## an extra Cl atom in amorphous TiSi, mean over cells, at the most stable site
r2SCAN results
remark: a most stable site has a host atom moved to another place, and a lower one may have been missed; a learned potential made the glass
distance from Cl to the nearest host atom: 2.40 Å
coordination number of Cl: 5.3